formula, symmetry, case, theory, remark, result
gas-phase reaction SiH3CH3 → CH3 + SiH3, -, -, ωB97M(2)//PBE0-D3(BJ), not checked against measurements, 298 K enthalpy of reaction 376.8 kJ mol⁻¹
the reaction CH3CH(CH3)NC(CH3)(O)NCH(CH3)CH3* → CH3CH(CH3)NC(CH3)O* + CH3CH(CH3)N* on Cu(111), -, -, harmonic transition-state theory on rev-vdW-DF2, this method missed its lab check on barriers, "decadic logarithm of the forward rate coefficient in s⁻¹ at 200 °C 10.7; decadic logarithm of the forward rate coefficient in s⁻¹ at 300 °C 11.1; decadic logarithm of the forward rate coefficient in s⁻¹ at 400 °C 11.4; log10 of the reverse rate coefficient in s⁻¹ per surface site at 300 °C, for unit coverages of the reacting species -7.3"
dissociative splitting of N2(ads) to 2 N(ads) over Si-terminated NbSi2 (10-12), -, -, harmonic transition-state theory on r²SCAN+rVV10//rev-vdW-DF2, the same calculation in rev-vdW-DF2 missed its lab check on barriers, decadic logarithm of the forward rate coefficient in s⁻¹ at 200 °C 4.9; decadic logarithm of the forward rate coefficient in s⁻¹ at 300 °C 6.0; decadic logarithm of the forward rate coefficient in s⁻¹ at 400 °C 6.8; log10 of the reactive sticking probability at 300 °C -5.8
tetragonal (P42/nmc) ZrO2 with Sc on 6.25% of the cation sites and compensating vacancies on 1.56% of the O sites, -, "clamped to the polar phase's (001) plane at 0% biaxial strain, in its own lowest orientation, one quasi-random Zr30Sc2O63 cell", r²SCAN+rVV10, not checked against measurements, average high-frequency dielectric constant ε_∞ 5.03
β-Ga2O3, #12, "V_Ga-Si_Ga pair, charge -1, spin 1/2, on the Ga site with 4 O at a mean 1.84 Å and the Ga site with 4 O at a mean 1.84 Å, about Cs symmetry, nucleus: Ga with 6 O at 1.91 to 2.12 Å, 2.01 Å from the atom with the most spin", HSE06, this charge is never the stable one; the isotropic part lacks core polarization, principal value of A(⁶⁹Ga) closest to zero -77.9 MHz; gallium-69 hyperfine parameter along the principal axis of second-strongest coupling -79.6 MHz; ⁶⁹Ga principal hyperfine coupling constant (largest in magnitude) -80.6 MHz
ZnTe, #216, Ge_Zn defect, r²SCAN+rVV10, -, "distance between Ge and its nearest neighbor Te in the +2 charge state 2.64 Å; distance of the Ge atom from the lattice site, charge +2 0.03 Å; distance between Ge and its nearest neighbor Zn in the -2 charge state 2.40 Å; distance of the Ge atom from the lattice site, charge -2 0.91 Å"
a-InGaZnO (In:Ga:Zn = 3:2:1), -, "Zn atom (neighbours O at 1.94, 1.99, 2.03 and 2.03 Å; nearest metal Ga at 3.02 Å; 2.9 Å from the defect) at an O vacancy (charge +2; the missing O was bonded to 3 In and 1 Ga; nearest metals Ga at 2.1 Å, In at 2.3 Å, In at 2.4 Å, In at 2.8 Å and Zn at 2.9 Å)", LAK ΔSCF on r²SCAN geometries, "not checked against measurements; a learned potential made the glass; includes a lasting rearrangement of the glass; without the cell's charged background, about 0.2 eV higher per unit of positive charge", core-electron binding energy shift ΔCEBE of Zn 2p from the Zn mean in the defect-free film -0.01 eV
reaction [Ti(OH)4(H2O)2] + C2F3O2⁻ + H⁺ ⇌ [TiO(C2F3O2)(OH)(H2O)3] + H2O in aqueous solution, -, "ligand, in any protonation state: trifluoroacetate", PBE0-D3(BJ)/SMD//B3LYP-D4 with 12 explicit outer waters, "not checked against measurements, and ωB97M-V/SMD's mean absolute error on binding constants is 1.8 log units", base-10 logarithm of the equilibrium constant at 25 °C 6.7
gaseous ZnMe(CH2SiMe3), -, name: methyl(trimethylsilylmethyl)zinc, binary-encounter-Bethe (BEB) theory on Hartree-Fock orbitals with an ωB97M-V threshold, not checked against measurements, total cross section for ionization by electron impact at 70 eV 20.5 Å²; total cross section for ionization by electron impact at 100 eV 19.9 Å²; total cross section for ionization by electron impact at 200 eV 15.8 Å²; total cross section for ionization by electron impact at 500 eV 9.44 Å²; total cross section for ionization by electron impact at 1000 eV 5.81 Å²
3R-stacked bilayer MoSe2 (AbA BcB), -, "out-of-plane pressure of 2 GPa, stacking labeled bottom to top, anions in uppercase", r²SCAN+rVV10, not checked against measurements, zone-center VBM energy with the top-side vacuum level set to zero -5.249 eV; projected weight of the highest-energy valence band state on layer 1 from the bottom 46 %; projected weight of the highest-energy valence band state on layer 2 from the bottom 54 %; E_CBM(K) − E_vac (top side) -4.094 eV; CBM weight on layer 1 from the bottom 100 %; CBM weight on layer 2 from the bottom 0.00 %
wurtzite CoO(0001) with 5.7 bridging OH per nm² (a model of cobalt's native oxide), -, "reaction [C4H9S]* + Hf(NMe2)4 → NMe2* + [C4H9S]Hf(NMe2)3 (Hf(NMe2)4 = tetrakis(dimethylamido)hafnium) at a full inhibitor layer of butanethiol (bound by BuSH + OH* → C4H9S* + H2O; 5.7 per nm²), less one molecule per cell,, 1.40 nm² cell", rev-vdW-DF2//r²SCAN+rVV10, "not checked against measurements; from a constrained structure, not a true saddle; this method nearly closes the oxide's gap", transition-state energy relative to the separated reactants 4.47 eV; E_a from the adsorbed state 4.94 eV
β-Si3N4, -, "O_i-C_N pair, charge 0, spin 1/2, on the N site with 3 Si at a mean 1.74 Å, about Cs symmetry, nucleus: N with 3 Si at 1.72 to 1.74 Å, 4.01 Å from the atom with the most spin, mean of 2 alike", DD-PBE0 on HSE06 geometries, -, a_iso(¹⁴N) 1.11 MHz; ¹⁴N anisotropic hyperfine constant b (A∥ = a + 2b) 0.83 MHz; ¹⁴N nuclear quadrupole coupling constant -2.27 MHz; Voronoi spin population of the atom 0.013 electrons
Li2AuIn, #216, "single-crystalline, (001) top surface, in-plane current with I ⟂ [110], specularity parameter p = 0 at all surfaces", r²SCAN + a Boltzmann size-effect model, not checked against measurements; its bulk resistivity comes from a calculation that missed its lab check, "ρ(295 K) of a square wire, w = h = 5 nm 28.8 uOhm cm; ρ(295 K) of a square wire, w = h = 10 nm 18.5 uOhm cm; ρ(295 K) of a square wire, w = h = 20 nm 13.4 uOhm cm"
LuNi2Ge2, #139, "J ∥ [010] on (100), single crystal, Fuchs-Sondheimer-type diffuse surfaces with p = 0", r²SCAN + a Boltzmann size-effect model, not checked against measurements; its bulk resistivity comes from a calculation that missed its lab check, "film resistivity ρ at t = 5 nm, T = 295 K 43.7 uOhm cm; film resistivity ρ at t = 10 nm, T = 295 K 36.8 uOhm cm; film resistivity ρ at t = 20 nm, T = 295 K 33.4 uOhm cm"
In2O3 in the amorphous phase, -, "O atom (neighbours In at 2.16 Å (which has 5 O), In at 2.20 Å (5 O), In at 2.22 Å (5 O), In at 2.28 Å (6 O); 2.6 Å from the defect) at an O vacancy (charge +2; the missing O was bonded to 3 In; nearest metals In at 2.2 Å, In at 2.6 Å, In at 2.7 Å, In at 3.4 Å and In at 3.7 Å), spectral broadening 1 eV, measured ZnO peak used as the energy calibration standard", r²SCAN with a full core hole, such values missed their lab check; a learned potential made the glass; includes a lasting rearrangement of the glass, "photon energy at which the O K-edge absorption cross section first reaches 0.25 Mb 531.22 eV; O K-edge absorption centroid position in the 528–548 eV window 538.36 eV; E_peak (O K-edge XAS, peak 1 of 3) 533.3 eV; O K-edge NEXAFS peak energy (2nd peak out of 3) 537.3 eV; O K-edge XAS peak energy E_peak (3rd of 3) 541.4 eV"
amorphous Ga-Zn oxide (Ga:Zn = 1:5), -, "O atom (bonded to 1 Ga and 3 Zn; 2.91 Å from the defect) at an O vacancy holding one H (charge +1; as H on metal; the missing O was bonded to 2 Ga and 1 Zn; nearest metals Ga at 1.7 Å, Zn at 1.8 Å, Ga at 3.0 Å, Zn at 3.5 Å and Zn at 3.5 Å)", r2SCAN, "not checked against measurements; a learned potential made the glass; includes a lasting rearrangement of the glass; without the cell's charged background, about 0.2 eV higher per unit of positive charge; with the core hole its sign may differ", "initial-state O 1s core-level shift (CLS) from the mean O binding energy in the defect-free film 0.36 eV; initial-state contribution to the O 1s binding energy shift, referenced to the same atom with no defect present -0.12 eV"
gas-phase EI fragmentation pathway ReOCl + e⁻ → ReO + Cl⁺ + 2e⁻, -, -, B2GP-PLYP-D3(BJ)//ωB97X-D3(BJ), not checked against measurements; a ground state's spin is unsure; lacks the spin-orbit correction, minimum energy thermochemically required for the reaction at 0 K 17.57 eV
"hydroxylated α-cristobalite SiO2(101) (single silanols, 4.9 OH/nm²)", -, "Cl atom (in Cl3HHfInO2; bonded to Hf; accepting 2 H bonds from O) of the adsorbed product of the step In-O-H* + HfCl4 → In-O-HfCl3* + HCl (earlier: InMe3 binds at O-H and loses Me as CH4, then H2O replaces the grafted group's Me with OH, releasing CH4 (twice)), adsorption density 0.61 nm⁻²", r²SCAN+rVV10, the product may have lower forms, internuclear distance of the chlorine-hafnium bond 2.52 Å; minimum H-to-acceptor distance in H-bonds accepted from oxygen donors 2.10 Å; height z (z = 0 at the top heavy atom of the adsorbate-free surface) 1.8 Å
"a 6-atom Cu cluster on θ-TaN(0001), with a full layer of NH in the places of the next N", -, unreacted with the surface, PBEsol, the same calculation in r2SCAN+rVV10 missed its lab check; a lower flat form between the capping groups may have been missed; an idealized termination, energy of the heaped or upright form less the flat-lying form -1.56 eV
COH* → CO* + H* on Ru(10-15), -, -, harmonic transition-state theory on rev-vdW-DF2, this method missed its lab check on barriers, "decadic logarithm of the forward rate coefficient in s⁻¹ at 200 °C 10.3; decadic logarithm of the forward rate coefficient in s⁻¹ at 300 °C 10.7; decadic logarithm of the forward rate coefficient in s⁻¹ at 400 °C 11.0; log10 of the reverse rate coefficient in s⁻¹ per surface site at 300 °C, for unit coverages of the reacting species 1.4"
InGaZnO4, P2/m, "Ga on Zn's site next to a vacancy of In, Ga and Zn ordered in rows, charge -1, spin 1/2, on the In site with 6 O at a mean 2.19 Å, about Cs symmetry, nucleus: In with 6 O at 2.15 to 2.21 Å, 3.83 Å from the atom with the most spin", HSE06, the isotropic part lacks core polarization, ¹¹⁵In isotropic hyperfine constant -2.29 MHz; ¹¹⁵In anisotropic HF coupling A_aniso (A∥ = A_iso + 2A_aniso) 0.39 MHz
gas-phase dissociation PhNO2⁺ → Ph⁺ + NO2, -, parent molecule: nitrobenzene, ωB97M-V//ωB97X-D3(BJ), not checked against measurements, dissociation energy at 0 K 1.47 eV
gaseous C2F4, -, name: tetrafluoroethylene, B2GP-PLYP-D3(BJ)//ωB97X-D3(BJ), the ion is at best metastable, EA (adiabatic) -0.05 eV
SiH(CH3)3 adsorbed on Mo(110), -, -, detailed balance with unit sticking on r²SCAN+rVV10//rev-vdW-DF2, "the same calculation in rev-vdW-DF2 missed its lab check on binding energies; some starts fell apart, so it may be short-lived", "desorption rate constant at 200 °C, log10(k/s⁻¹) 10.1; desorption rate constant at 300 °C, log10(k/s⁻¹) 11.0; desorption rate constant at 400 °C, log10(k/s⁻¹) 11.6"